First-principles data

At the PBEsol level, InGa<sub>7</sub>P<sub>6</sub>As<sub>2</sub> in No. 8 shows a formation energy of -0.35 eV/atom.
At the r²SCAN level, Mg<sub>2</sub>Cd<sub>2</sub>Hg<sub>4</sub>Te<sub>3</sub>Se<sub>5</sub> in No. 107 shows a formation energy of -0.43 eV/atom.
At the PBEsol level, ZrMo<sub>2</sub>N<sub>3</sub> (zirconium molybdenum nitride) in No. 193 shows a formation energy of -0.89 eV/atom.
At the PBEsol level, intermetallic MnFe<sub>3</sub>Co<sub>2</sub> in No. 65 shows a formation energy of 0.02 eV/atom.
According to r²SCAN, Rb2Cd2OSeS in P-1 has a formation energy of -1.18 eV/atom.
At the HSE06 level, Co<sub>3</sub>RhAs<sub>4</sub>P<sub>4</sub> in No. 1 shows a formation energy of -0.49 eV/atom.
At the r²SCAN level, LaYFe<sub>2</sub>CSi<sub>2</sub> in No. 8 shows a formation energy of -0.54 eV/atom.
At the PBEsol level, SrBi<sub>2</sub>HfS<sub>4</sub>O<sub>2</sub> in No. 1 shows a formation energy of -1.49 eV/atom.
According to rev-vdW-DF2, Ti<sub>2</sub>Pt<sub>2</sub>S<sub>6</sub>TeSe in No. 1 (remark: doubtful: it includes the strain energy of another functional's geometry) has a formation energy of -0.89 eV/atom.
At the r²SCAN level, La<sub>4</sub>Cu<sub>8</sub>Ge<sub>2</sub>Sb<sub>5</sub>P in No. 121 shows a formation energy of -0.63 eV/atom.
According to vdW-DF2, TiHf<sub>2</sub>TaSe<sub>8</sub> (titanium hafnium tantalum selenide) in No. 10 has a formation energy of -1.12 eV/atom.
According to PET-MAD-S 1.6 (machine-learned potential), intermetallic CaSc<sub>4</sub>Pd<sub>5</sub> in No. 123 has a formation energy of -0.89 eV/atom.